Simulation summary

r2SCAN meta-GGA run on interstitial B at the Σ3 (112)[1-10] symmetric tilt grain boundary in CsCl-type NiAl, 2.49 solute atoms per nm² finished: closest B-Ni approach = 1.88 angstrom, closest B-Al approach = 2.15 angstrom, Bader-analysis charge state of the boron solute (negative = electrons gained) = -1.40 e, normal expansion relative to the clean grain boundary = 0.13 angstrom